First-principles data

gas-phase reaction InEt3 + NH3 → InEt2(NH2) + C2H6 | PBE0-D3(BJ) | magnitude of the transition state's imaginary frequency: 1524 cm-1 | N-H distance in the transition state (breaking bond): 1.317 Å | In-C distance in the transition state (breaking bond): 2.495 Å | C-H distance in the transition state (forming bond): 1.432 Å | In-N distance in the transition state (forming bond): 2.221 Å
the fcc Cu(111) / CrB-type ZrAl(001) junction, listed from the bottom up, matched at 20:6 surface cells, strained by up to 1.1%, each crystal's close-packed rows turned from the last one's by 2° | r2SCAN (remark: this method missed its lab check; an idealized interface) | work of adhesion (between the lower Cu and the upper ZrAl): 2.83 J/m²